Computed values

Hf2As2S [P-3m1] / PBE (remark: doubtful) / mean electronic relative permittivity: 20.20 / long-wavelength refractive index (mean over directions): 4.494
NaLiSe2 [P3m1] / LDA / volume: 20.9 Å³/atom
orthorhombic CdPbO₂ [Pmma] / vdW-DF-cx (remark: doubtful: it relaxed to a cell whose proportions differ from the given one's by over 8%) / lowest optical phonon at the zone centre (negative if imaginary): 63.01 cm⁻¹
Ga4SbN3 [P-43m] / GFN1-xTB (tight binding) / volume: 16.3 Å³/atom